DFT results

Within HSE06, an Al-on-Ga substitution (Al_{Ga}) in trigonal SrGaSiH (P3m1, No. 156) (1 in 9) is found to have a theoretical widest band gap in the vicinity of the Fermi level of 0.979 eV and a theoretical energy separation between the highest filled and lowest empty states of 0.979 eV.